DFT results

## Al atom dissolved interstitially in amorphous Ni55W45, relaxed from the largest voids, site-averaged
PBEsol on r²SCAN geometries results
remark: not checked against measurements; a learned potential made the glass; other atoms move most in some hops
solution energy at the easiest hop's saddle (against bulk Al): 1.76 eV

## Rh atom dissolved interstitially in amorphous Ru72B28, relaxed from the largest voids, site-averaged
RPBE on r²SCAN geometries results
remark: not checked against measurements; a learned potential made the glass; other atoms move most in some hops
solution energy at the easiest hop's saddle (against bulk Rh): 2.18 eV

## Cu atom dissolved interstitially in amorphous Zr61Ni39, relaxed from the largest voids, site-averaged
PBEsol on r²SCAN geometries results
remark: not checked against measurements; a learned potential made the glass; some hops end in hardly any well
solution energy at the easiest hop's saddle (against bulk Cu): 0.69 eV

## Ru atom dissolved interstitially in amorphous Ni50Zr50, relaxed from the largest voids, site-averaged
PBEsol on r²SCAN geometries results
remark: not checked against measurements; a learned potential made the glass; other atoms move most in some hops; some hops don't start from their lowest state
solution energy at the easiest hop's saddle (against bulk Ru): 0.60 eV